DFT results

Compound, Symmetry, System, Functional, Result
BaSc2HfO6, "P4/mmm, #123", -, DFT-PBEsol, formation energy -3.0 eV/atom
YNi2P2, "Fddd, #70", same cell size and shape as YNi2B2, hybrid DFT (HSE06), calculated band gap 0.0 eV
K2AgAuSe2, P-6m2, -, DFT (r2SCAN), volume 27 Å³/atom
Ta4Co7Ag, "R-3m, #166", -3% [1-100] uniaxial strain, hybrid DFT (HSE06), density of states within about 0.4 eV of the Fermi level 0.523 states/eV per atom; spin polarisation near the Fermi level 12.89 %; largest spin moment on one atom 2.098 μB